r²SCAN+rVV10 predicts that the reaction [CHO2]* + Hf(NMe2)4 → NMe2* + [CHO2]Hf(NMe2)3 (Hf(NMe2)4 = tetrakis(dimethylamido)hafnium) at a full inhibitor layer of HCOOH (bound by HCOOH + OH* → CHO2* + H2O; 4.1 per nm²) on amorphous SiO2 with 4.1 OH per nm² (1.45 nm² cell) (remark: an unconfirmed saddle; one patch of a glass that a learned potential made; the slab has a lower form) has a transition-state Bader charge of the reacting Si atom of 3.33 e, a transition-state Bader charge of the reacting O atom of -1.43 e, a transition-state Bader charge of the reacting Hf atom of 2.53 e and a transition-state Bader charge of the reacting N atom of -1.21 e.